DFT results

r2SCAN gives orthorhombic ordered ZrTe₀.₂₅Se₀.₇₅ (#25) (remark: doubtful: the cell and its end members may not have kept one structure) a mixing energy relative to ZrTe and ZrSe in the Pnma structure of 41.66 meV per atom.